r²SCAN+rVV10 predicts that a C atom (in C3NiO3; bonded to O and Ni) of the adsorbed product of the step Ni(CO)4 → Ni(CO)3* + CO* on bare (0001)-oriented ruthenium surface (surface coverage 0.99 nm⁻²) (remark: the product may have lower forms) has a bond length C-O of 1.14 Å, a bond length C-Ni of 1.75 Å and a height above the adsorbate-free surface's top heavy atom of 3.1 Å.
r²SCAN+rVV10 gives a C atom (in C5MoO5; bonded to O and Mo; one of 5 alike) of reacted Mo(CO)6 (split into C5MoO5 (on Si) and CO (on Si)) on bare (100)-oriented silicon surface with asymmetric dimers in a primitive (2×2) pattern (surface coverage 0.85 nm⁻²) (remark: other products may be lower) a bond length C-O of 1.15 Å, a bond length C-Mo of 2.04 Å and a height above the adsorbate-free surface's top heavy atom of 2.0 Å.
r²SCAN+rVV10 predicts that a C atom (bonded to O and Co, and to 3 Mo of the surface; one of 2 alike) of intact adsorbed CoCp(CO)2 on bare Mo(110) (coverage 0.89 per nm²) has a bond length C-O of 1.34 Å, a bond length C-Co of 1.91 Å, a shortest bond length C-Mo (to the surface) of 2.09 Å, a longest bond length C-Mo (to the surface) of 2.33 Å and a height above the adsorbate-free surface's top heavy atom of 1.3 Å.
r²SCAN gives the carbon–strontium complex (C_O–Sr_Hf) in monoclinic hafnia (charge state -1, 3-fold coordinated O site, C1 symmetry) a bond length C-O (at the defect) of 1.478 Å and a net spin moment of 1 μB.
r²SCAN+rVV10 predicts that a C atom (in C5MoO5; bonded to O and Mo; one of 3 alike) of the adsorbed product of the step Mo(CO)6 → Mo(CO)5* + CO* on bare (111)-oriented copper surface (surface coverage 1.14 nm⁻²) (remark: the product may have lower forms) has a bond length C-O of 1.15 Å, a bond length C-Mo of 2.05 Å and a height above the adsorbate-free surface's top heavy atom of 2.5 Å.
r²SCAN+rVV10 predicts that a C atom (in CO; bonded to O, and to Ru of the surface) of reacted W(CO)6 (split into C4O4W (on Al and Ru) and 2 × CO (on Ru)) on bare RuAl(110) (coverage 1.00 per nm²) (remark: other products may be lower) has a bond length C-O of 1.15 Å, a bond length C-Ru (to the surface) of 1.87 Å and a height above the adsorbate-free surface's top heavy atom of 2.0 Å.
r²SCAN+rVV10 predicts that a C atom (bonded to O and 2 C; one of 2 alike) of intact adsorbed acetylacetone (enol) on amorphous Al2O3 with 7.2 OH per nm² (coverage 0.90 per nm²) (remark: one small patch, and a learned potential made the glass; the surface is metastable, as it has a lower form) has a bond length C-O of 1.29 Å, a shortest bond length C-C of 1.41 Å, a longest bond length C-C of 1.48 Å and a height above the adsorbate-free surface's top heavy atom of 0.4 Å.
r²SCAN+rVV10 predicts that a C atom (in a molecule with no bond to the surface; bonded to O and 2 C; one of 2 alike) of intact adsorbed acetylacetone (enol) on α-cristobalite SiO2(101) with 4.9 single silanols per nm² (coverage 0.61 per nm²) has a bond length C-O of 1.27 Å, a shortest bond length C-C of 1.42 Å, a longest bond length C-C of 1.49 Å and a height above the adsorbate-free surface's top heavy atom of 1.5 Å.
r²SCAN+rVV10 gives a C atom (in C6H5CoO; bonded to O and Co, and to 3 W of the surface) of the adsorbed product of the step CoCp(CO)2 → Co(C5H5)(CO)* + CO* on bare (110)-oriented tungsten surface (surface coverage 0.88 nm⁻²) (remark: the product may have lower forms) a bond length C-O of 1.32 Å, a bond length C-Co of 1.92 Å, a shortest bond length C-W (to the surface) of 2.09 Å, a longest bond length C-W (to the surface) of 2.27 Å and a height above the adsorbate-free surface's top heavy atom of 1.5 Å.
r²SCAN+rVV10 gives a C atom (in C5HF6O2; bonded to O and 2 C; one of 2 alike) of reacted hexafluoroacetylacetone (enol) (split into C5HF6O2 (on In and Zn) and H (on O)) on clean a-InGaZnO4 slab (surface coverage 0.86 nm⁻²) (remark: one small patch, and a learned potential made the glass; other products may be lower) a bond length C-O of 1.24 Å, a shortest bond length C-C of 1.42 Å, a longest bond length C-C of 1.55 Å and a height above the adsorbate-free surface's top heavy atom of 1.0 Å.
PBEsol at r²SCAN's lattice gives the carbon–chlorine complex (C_O–Cl_O) in monoclinic zirconium dioxide (charge state +3, 3-fold coordinated O site, C1 symmetry) a bond length C-O (the shortest at the defect) of 1.428 Å.